Au₂ScRuO₆ (Cmmm); DFT (r2SCAN); average volume per atom 15 Å^3/atom
InTaO (Cm); DFT (r2SCAN); average volume per atom 17 Å^3/atom
Ga₄O₅ (P2₁); DFT (r2SCAN); average volume per atom 12 Å^3/atom
AlGeTaO₆ (P4₂nm); r2SCAN+U; average volume per atom 10 Å^3/atom
BiFeInTe4 (P-1); r2SCAN+rVV10; average volume per atom 32 Å^3/atom
Mg₁₁Ni₂Mn₇Ge₁₀O₄₀ (R-3m); DFT (r2SCAN); average volume per atom 10 Å^3/atom
Li₄CaTeI₄ (P3m1); DFT (r2SCAN); average volume per atom 33 Å^3/atom
LaMoO₃ (Pnma); r2SCAN+U; average volume per atom 13 Å^3/atom
SrMo₂O₆ (P-1), ISPIN = 1; DFT (r2SCAN); average volume per atom 14 Å^3/atom
Rb2NaMoO3F3 (R3m), no spin; hybrid DFT (HSE06); average volume per atom 16 Å^3/atom
SnIr₂O₇ (C2/c); r2SCAN+rVV10; average volume per atom 11 Å^3/atom
Zn₂TiTe₄ (Pnnm), ISPIN = 1; r2SCAN+rVV10; average volume per atom 28 Å^3/atom
NbCo₂CdP₃ (Amm2); r2SCAN+rVV10; average volume per atom 15 Å^3/atom
Cu₂GaO₄ (Imma); r2SCAN+U+rVV10; average volume per atom 10 Å^3/atom
LaHfAsO₆ (P312); r2SCAN+rVV10; average volume per atom 13 Å^3/atom
TiSnWO₇ (Cm); r2SCAN+rVV10; average volume per atom 13 Å^3/atom
triniobium aluminide (Nb₃Al) (P4₂/n); DFT (r2SCAN); average volume per atom 18 Å^3/atom
TiMoAl₆ (P4/mmm); DFT (r2SCAN); average volume per atom 15 Å^3/atom
InVO₃ (C2); r2SCAN+U; average volume per atom 12 Å^3/atom
SrLaCuMnO₆ (R3); r2SCAN+U; average volume per atom 11 Å^3/atom
CoZn2In (P-421m); DFT (r2SCAN); average volume per atom 17 Å^3/atom
BiOS (P1); r2SCAN+rVV10; average volume per atom 20 Å^3/atom
CaRuO₅ (P6₃/mmc); DFT (r2SCAN); average volume per atom 15 Å^3/atom
VOF (P2/m); r2SCAN+U; average volume per atom 11 Å^3/atom
Ba₃Ca₂O₅ (R-3m); DFT (r2SCAN); average volume per atom 18 Å^3/atom
CrIr2O6 (Pnnm); r2SCAN+rVV10; average volume per atom 10 Å^3/atom
NiGaF₅ (Immm); r2SCAN+U; average volume per atom 12 Å^3/atom
Mg₄Si₂O₇F₂ (Imm2); r2SCAN+rVV10; average volume per atom 15 Å^3/atom
WGaSi (P4/nmm); DFT (r2SCAN); average volume per atom 14 Å^3/atom
technetium sesquioxide (Tc₂O₃) (R-3c), ISPIN = 1; DFT (r2SCAN); average volume per atom 10 Å^3/atom
CuZr₂MoN₄ (P-6m2); DFT (r2SCAN); average volume per atom 12 Å^3/atom
Ba₂CuZrN₃ (Pnma); DFT (r2SCAN); average volume per atom 21 Å^3/atom